First-principles data

Q: What does scalar-relativistic r2SCAN give for a free pair of neutral hydrogen and rhodium atoms (lowest state found, head-on (180° c.m. scattering), c.m. energies) (remark: not checked against measurements)?
A: The distance of closest approach (at 1 eV) is 1.074 Å, the distance of closest approach (at 3 eV) is 1.009 Å, the distance of closest approach (at 10 eV) is 0.874 Å, the distance of closest approach (at 30 eV) is 0.704 Å, the distance of closest approach (at 100 eV) is 0.509 Å and the distance of closest approach (at 300 eV) is 0.3435 Å.

Task: estimate the HSE06 hybrid DFT result for a Ge atom (bonded to 4 O at 1.73 to 1.75 Å; 1.6 Å into the amorphous GeO2 from the interface) in a stack of model structure 2 for the GeO2-on-Ge(001) system (remark: one small model of the interface).
Answer: intrinsic-atomic-orbital (IAO) charge of Ge (ground state) 1.66 e

Q: What does HSE06 (relaxed in HSE06) give for an O vacancy holding one H in amorphous Ga-Zn oxide (Ga:Zn = 1:1) (23 sampled sites that can trap electrons, Fermi level at the conduction band minimum) (remark: a learned potential made the glass; not checked against measurements)?
A: The share of sites whose stable charge is +1 is 74 % and the share of sites whose stable charge is -1 is 26 %.

Q: What does RPBE on r2SCAN geometries give for Se substituting for Mo at the (112) coherent twin boundary in Mo (No. 229) (remark: not checked against measurements)?
A: The segregation energy (on the site nearest the fault plane, negative if bound) is -0.233 eV and the segregation energy (on the lowest site near the fault, negative if bound) is -0.438 eV.

Q: What does scalar-relativistic r2SCAN give for a free pair of neutral cobalt and iodine atoms (lowest-energy spin-unrestricted solution found)?
A: The expectation value of S² (0.3 Å apart) is 0.00, the expectation value of S² (0.35 Å apart) is 1.00, the expectation value of S² (0.4 Å apart) is 2.01, the expectation value of S² (0.45 Å apart) is 0.00, the expectation value of S² (0.5 Å apart) is 0.00 and the expectation value of S² (0.6 Å apart) is 0.00.

Task: estimate the r2SCAN+rVV10 result for t-phase ZrO2 (P42/nmc) with 6.25% Gd (cation-site basis) and 1.56% compensating O vacancies (O-site basis) (epitaxial constraint: polar phase (001), biaxial strain -2%, orientation of lowest energy for this phase, 1 SQS, Zr30Gd2O63) (remark: not checked against measurements).
Answer: shortest edge of the pseudocubic cell 4.986 Å, middle edge of the pseudocubic cell 5.147 Å and longest edge of the pseudocubic cell 5.171 Å

Q: What does B3LYP-D4/C-PCM with no outer waters give for [Cu(HSO4)(H2O)5]+ in water (octahedral, doublet, ligand bound by 1 sulfuryl O, protonated at sulfuryl O; ligand, in any protonation state: sulfate)?
A: The highest harmonic wavenumber is 3838 cm-1.

Q: What does r2SCAN meta-GGA give for Y-substituted polar orthorhombic ZrO2 with Y on 6.25% of cation sites and 1.56% of the O sites vacant to compensate it (epitaxial constraint: polar phase (111), biaxial strain 0%, orientation of lowest energy for this phase, 1 SQS, Zr30Y2O63) (remark: not checked against measurements)?
A: The calculated band gap (counting any defect levels) is 3.80 eV.

Q: What does r2SCAN+rVV10 give for the ligand transfer F* + SiCl4 → Cl* + SiFCl3, which hands Cl to a top Hf atom (originally bonded to 5 F and 1 O) on amorphous HfO2 film surface carrying 6.7 fluorine atoms per nm² (surface unit cell of 1.19 nm²) (remark: one patch of a glass that a learned potential made; the surface is metastable, as it has a lower form)?
A: The Cl-Hf distance at the transition state (a bond that the reaction forms) is 2.58 Å, the Si-F distance at the transition state (a bond that the reaction forms) is 1.74 Å, the Si-Cl distance at the transition state (a bond that the reaction breaks) is 2.37 Å, the F-Hf distance at the transition state (a bond that the reaction breaks) is 2.16 Å and the lower bound on the transition state's imaginary frequency is 49 cm-1.

Q: What does r2SCAN+rVV10 give for an O atom (in CO; bonded to C; one of 2 alike) of the adsorbed product of the step W(CO)5* → W(CO)4* + CO* (earlier: W(CO)6 dissociates at its bond to CO) on bare Ir(111) (coverage 0.98 per nm²) (remark: the product may have lower forms)?
A: The bond length O-C is 1.15 Å and the height above the adsorbate-free surface's top heavy atom is 3.2 Å.

Task: estimate the r2SCAN-D4//ωB97X-D3(BJ) result for the gas-phase dissociation InHMe2 → InHMe + CH3 (remark: not checked against measurements).
Answer: bond dissociation energy at 0 K 2.45 eV

Q: What does optB88-vdW//rev-vdW-DF2 give for CNH2(ads) → NH2(ads) + C(ads) on mixed-terminated (N/Ti) TiN(100) (remark: not checked against measurements)?
A: The reaction energy (each species adsorbed separately) is -0.01 eV.

Q: What does rev-vdW-DF2 give for the H-transfer step from adsorbed CHNH2 to the W(110) surface, CHNH2* → CHNH* + H*?
A: The N-H distance in the transition state (breaking bond) is 1.40 Å, the magnitude of the transition state's imaginary frequency (rigid slab) is 1246 cm-1, the net Bader charge on the adsorbate in the transition state is -0.96 e and the zero-point correction to the forward barrier is -0.17 eV.

Task: estimate the optB88-vdW//rev-vdW-DF2 result for the BH2N(C(CH3)(NCH3))(CH3) surface species on cobalt (0001) (remark: the same calculation in rev-vdW-DF2 missed its lab check).
Answer: adsorption energy (negative if bound) -2.33 eV and formation energy (against BH3(g), NH3(g), CH4(g) and H2(g)) 0.75 eV

Task: estimate the r2SCAN meta-GGA result for the hcp Ru(0001) / bcc Mo(110) junction (the lowest in energy of 3 small samples, listed from the bottom up, matched at 15:14 surface cells, strained by up to 1.4%, each crystal's close-packed rows turned from the last one's by 11°, with about 50% of the atoms exchanged at random between the two interfacial planes) (remark: the mixing is imposed, and needn't be stable).
Answer: net Bader charge per area of the lower Ru -9.1 e/nm² and net Bader charge per area of the upper Mo 9.1 e/nm²

Task: estimate the HSE06-D3(BJ)//r2SCAN+rVV10 result for the etch step (*Si)2(*SiCl)Si• + CH2F2(g) → (*Si)2(*SiCl)SiF + CH2F(g) (the dangling bond taking F from CH2F2) on (2×1)-reconstructed Si(100) surface with each dimer atom capped by a single Cl (1.18 nm² supercell) (remark: its k-points omit Γ, so the gap may be too wide).
Answer: calculated gap of the thin slab with its surface states (before the step) 1.48 eV, highest occupied level of the slab (before the step, relative to vacuum) -6.32 eV, lowest unoccupied level of the slab (before the step, relative to vacuum) -4.84 eV, calculated gap of the thin slab with its surface states (after the step, with any gaseous product gone) 1.95 eV, highest occupied level of the slab (after the step, with any gaseous product gone, relative to vacuum) -6.61 eV and lowest unoccupied level of the slab (after the step, with any gaseous product gone, relative to vacuum) -4.66 eV

Task: estimate the r2SCAN+rVV10 result for the band of the Al-O stretch of OH bonded to two Al (mixed with the bend of OH bonded to two Al; 2 modes per cell) at the reacting site after the step O-H* + O-MoF5* → (O)2MoF4* + HF (earlier: MoF6 binds at O-H and loses F as HF) on hydroxylated α-Al2O3(0001), with 15.3 bridging OH per nm² (1.4 nm² cell) (remark: not checked against measurements; the product may have lower forms; less sure, as it couples to atoms that were held).
Answer: infrared intensity (per cell, field normal to the surface) 28 km/mol

Q: What does HSE06 hybrid DFT give for V_Si–V_O in Si2N2O (No. 36) (charge 0, spin 1, about C1 symmetry, nucleus: Si with 1 O at 1.63 Å and 3 N at 1.69 to 1.74 Å, 1.69 Å from the atom with the most spin, the higher in isotropic coupling's size of 2 such) (remark: the ground state is unsure; the isotropic part lacks core polarization)?
A: The principal ²⁹Si hyperfine value (smallest in size) is 13.5 MHz, the principal ²⁹Si hyperfine value (middle in size) is 16.5 MHz and the principal ²⁹Si hyperfine value (largest in size) is 16.8 MHz.

Task: estimate the r2SCAN on r2SCAN+rVV10 geometries result for a surface Co atom (bonded to H and 7 Si; 0.5 Å below the adsorbate-free surface's top heavy atom) beside reacted SiH3(NMe2) (split into C2H8NSi (on Co and Si) and H (on Co and Si)) on clean CoSi2(111) surface with Si–Co–Si trilayer termination (at a coverage of 0.91/nm²) (remark: other products may be lower).
Answer: Bader charge of Co (ground state) -0.91 e and Bader charge of Co (with the core hole, counting its charge) -0.65 e

Task: estimate the rev-vdW-DF2 result for HBr on unpassivated, bare Pt(111) (coverage 0.94 per nm², reacted: split into Br (on Pt) and H (on Pt), 1 Br-H bond opened) (remark: the same calculation in r2SCAN+rVV10 missed its lab check).
Answer: reactive adsorption energy from the gas (negative if exothermic) -1.52 eV

Q: What does B3LYP-D4/C-PCM with no outer waters give for aqueous [MoO2(C2HO4)2(H2O)2] (distorted octahedral, singlet, ligand bound by 2 carboxyl O, protonated at carboxyl O ×2; ligand, in any protonation state: oxalate)?
A: The shortest bond length from Mo to the ligand's carboxyl O is 1.983 Å, the longest bond length from Mo to the ligand's carboxyl O is 2.014 Å, the bond length from Mo to oxo is 1.690 Å, the shortest bond length from Mo to water is 2.258 Å and the longest bond length from Mo to water is 2.337 Å.

Task: estimate the r2SCAN meta-GGA result for wurtzite AlN with Y on 8.33% of the cation sites ((0001) film at -1% biaxial strain, one quasi-random Al44Y4N48 cell) (remark: not checked against measurements).
Answer: longitudinal sound speed along c at open circuit 10.27 km/s

Task: estimate the r2SCAN+SOC result for MnP-type NiSi (remark: not checked against measurements).
Answer: Fermi surface area summed over both spins 24.3 Å⁻², mean Fermi velocity 7.53 ×10⁵ m/s and density of states at the Fermi level 0.248 states/(eV atom)

Q: What does transition-state theory on PBE0-D3(BJ) give for the gas-phase reaction InCl2(NiPr2) → InHCl2 + iPrN=CMe2 (remark: not checked against measurements)?
A: The log10 of the high-pressure rate constant in s⁻¹ (200 °C) is -2.4, the log10 of the high-pressure rate constant in s⁻¹ (300 °C) is 0.3 and the log10 of the high-pressure rate constant in s⁻¹ (400 °C) is 2.2.